Simulation summary

We ran HSE06 hybrid DFT on SH-containing Si_3≡Si dangling-bond site near the Al₂O₃/Si(001) interface (depth 0.9 Å in the Si, upper (001) face against Al₂O₃, interface 1) (remark: one site in one model; the site was built around H, so may be tight; a lower structure may be missing; the passivant also bonds to other atoms; not checked against measurements) and found that its binding energy (positive if bound) relative to a free SH radical, charge 0 before and after is 1.70 eV, its binding energy relative to the gas-phase SH radical (positive when bound), Fermi energy at the VBM of Si is 1.65 eV, its ΔEb (positive if bound) vs. free •SH, EF = (E_VBM + E_CBM)/2 of Si is 1.70 eV and its binding energy relative to an isolated SH radical (positive if bound), EF at the Si conduction-band minimum is 1.16 eV.
When a surface Zn atom (bonded to 3 O, and to O of the adsorbate; 1.2 Å below the adsorbate-free surface's top heavy atom) beside reacted H2O2 (split into HO2 (on Zn) and H (on O)) on hydroxylated wurtzite ZnO(0001), with 5.6 bridging OH per nm² (coverage 0.92 per nm²) is calculated with HSE06 ΔSCF on r²SCAN+rVV10 geometries (remark: the slab has an unscreened polarization field; the slab's own field lowers the top's lines by roughly 0.2 eV against the substrate's; other products may be lower), the Zn 2p3/2 BE shift from the substrate signal is 0.17 eV.
We ran HSE06 on r²SCAN geometries on a Ga atom (bonded to 4 O; 3.55 Å from the defect) (the lower in coupling of 2 such) at an O vacancy with one H 2.2 Å away (charge -1; as H on metal; the missing O was bonded to 2 In and 1 Zn; the metals nearest to the vacant site are Zn at 1.7 Å, In at 2.0 Å, In at 2.4 Å, Zn at 2.9 Å and Ga at 3.5 Å) in amorphous In-Ga-Zn-O (In:Ga:Zn = 2:1:2) (remark: such values missed their lab check; a learned potential made the glass; metals trap two of the electrons, and in HSE06 such forms are almost never as stable as charge +1) and found that its ⁷¹Ga quadrupole coupling C_Q (eQV_zz/h) is -20.6 MHz.
When MoH₃Cl₂ + BH₃ → MoH₄Cl + BH₂Cl (gas-phase ligand exchange) is calculated with collision-limit rate theory on ωB97M-V//ωB97X-D3(BJ) (remark: not checked against measurements; no saddle was found, and the real rate may be far lower; the pair may lose H2 instead), the decadic logarithm of an upper limit on the reaction rate constant in cm³ per molecule per second at 100 °C in the high-pressure limit is -16.0, the decadic logarithm of an upper limit on the reaction rate constant in cm³ per molecule per second at 200 °C in the high-pressure limit is -14.4, the decadic logarithm of an upper limit on the reaction rate constant in cm³ per molecule per second at 300 °C in the high-pressure limit is -13.3 and the decadic logarithm of an upper limit on the reaction rate constant in cm³ per molecule per second at 400 °C in the high-pressure limit is -12.6.
When an O atom (bonded to 1 In and 3 Ga at 1.93 to 2.25 Å) in amorphous In-Ga-O with In:Ga = 1:1 (melt-quench model no. 6, without defects) is calculated with r²SCAN with semicore states (remark: such values missed their lab check; a learned potential made the glass), the oxygen-17 quadrupolar coupling C_Q is -2.98 MHz.
When the W(110)/w-Al₀.₆₇Sc₀.₃₃N(0001)/W(110) capacitor in short circuit (8 cation planes thick, ordered alloy with zigzag chains of the rarer cation, bcc W strained to fit the film, abrupt single-domain model, with 1/3 N removed for each outermost cation at its top interface, polarized away from the top interface) is calculated with PBEsol on r²SCAN+rVV10 geometries (remark: not checked against measurements), the n-type Schottky barrier shift at the top interface with respect to the stoichiometric case is -0.02 eV.
When a pair made of silicon substituting for hafnium and magnesium substituting for hafnium in HfO₂ [#29] (charge -3, C1 symmetry, local vibrational mode: the 2nd highest of 2, mainly a stretch of O-Si) is calculated with PBEsol at r²SCAN's lattice (remark: its lab check passed, but had no case like this; may lie within the host's longitudinal optical band), the harmonic frequency ω is 773 cm-1.
When the scission of the germanium–oxygen bond in GeF₃-OSiH₃ (a molecular model for the oxide of SiGe) by HF in water (3 additional explicit H₂O, etchant at 1 mol L⁻¹, associative reaction path) is calculated with ωB97M-V/C-PCM//B3LYP-D4 (remark: this method missed its lab check; no saddle was found, so a constrained structure stands in for it), the G(TS1) − ΣG(isolated reactants) at 25 °C (Ge–F bond formation and 2 H transfers) is 35.6 kJ/mol.